| Crystal | Symmetry | Theory | Complexity factor of the holes by G0W0 | Hole mass by G0W0, in the lightest direction [mₑ] | Hole mass by G0W0, in the heaviest direction [mₑ] | Assured complexity factor of the holes by G0W0 | Assured density-of-states mass of the holes by G0W0 [mₑ] |
|---|---|---|---|---|---|---|---|
| GeS₃Sc | P-31m | G0W0 from r²SCAN | 5.1 | 1.05 | 2.55 | 5.1 | 5.11 |
| beta-cristobalite-type germanium oxide | I-42d | G0W0 from r²SCAN | 4.6 | 4.26 | 5.37 | 2.1 | 8.96 |
| ScRhO3 | R3c | G0W0 from r²SCAN | 2.9 | 5.75 | 6.14 | 2.9 | 7.72 |
| Ca₂GeS₄ | Pnma | G0W0 from r²SCAN | 1.1 | 1.47 | 3.21 | 1.0 | 1.78 |
| GeO₈Zr₃ | I-42m | G0W0 from r²SCAN | 1.6 | 2.49 | 2.78 | 1.6 | 3.64 |
| S₃SbSc | R3m | G0W0 from r²SCAN | 2.9 | 0.50 | 1.12 | 2.9 | 1.61 |
| wurtzite boron phosphide | P6₃mc | G0W0 from r²SCAN | 1.2 | 0.41 | 0.59 | 1.2 | 0.51 |
| O₄Ra₂Zr | I4/mmm | G0W0 from r²SCAN | 5.2 | 0.91 | 2.11 | 1.4 | 1.76 |
| AgS₂Sc | R-3m | G0W0 from r²SCAN | 2.3 | 0.60 | 0.61 | 1.4 | 0.69 |
| zinc silicate phase II | - | G0W0 from r²SCAN | 5.9 | 3.73 | 7.85 | 5.9 | 12.90 |
| MgAl2S4 | Fd-3m | G0W0 from r²SCAN | 20.6 | 0.96 | 0.96 | 20.6 | 6.47 |
| HfO₄Ra₂ | Pbam | G0W0 from r²SCAN | 1.8 | 1.24 | 2.18 | 1.8 | 2.41 |